Computed values

[HSE06+BSE] orthorhombic Mg2SbN3 (space group Cmc21), same cell size and shape as Mg2AsN3: RI at 589 nm (incl. excitons) = 2.319
[HSEsol] hexagonal BaZnGe (space group P63/mmc), (0001) in-plane biaxial strain of +2.4%, no out-of-plane cell relaxation (remark: without LO-TO splitting): ω_max(Γ) = 178 cm-1
[SCAN] monoclinic MgPb2SnSe2S2 (space group P2/m): atomic volume = 25 Å^3/atom
[PBEsol] monoclinic InAu2Bi (space group Pm), pressure: 2 GPa: lowest optical phonon frequency at Γ (imaginary shown as negative) = 28.53 cm-1
[PBEsol] trigonal ordered Sc0.5Ga0.25Al0.25N (space group P3m1): electron effective mass = 0.29 m_0
[LDA] ZrTiPd (space group I4mm): atomic volume = 17 Å^3/atom
[r2SCAN] Sn3As2Se3S3 (space group P1): direction-averaged hole mass mh (harmonic mean) = 0.232 m_0, largest normal-mode wavenumber at the simulation cell's Brillouin-zone center = 352.3 cm-1, Sn3As2S6–Sn3As2Se6 mixing energy (P-3 endmembers as reference) = 0.480 meV/atom
[r2SCAN] tetragonal Hf2V (space group P4/nmm): atomic volume = 19 Å^3/atom
[SevenNet-l3i5 (machine-learned potential)] tetragonal Mg4Co (space group I4/m): atomic volume = 19 Å^3/atom
[AM05] tetragonal Ni4AgAl5 (space group P4/mmm): E_form = -0.6 eV/atom
[r2SCAN] orthorhombic TaZr2TiN2 (space group Amm2): atomic volume = 14 Å^3/atom
[MVS] monoclinic Li2TeI3Br3 (space group Cm): direction-averaged hole mass mh (harmonic mean) = 1.330 m_0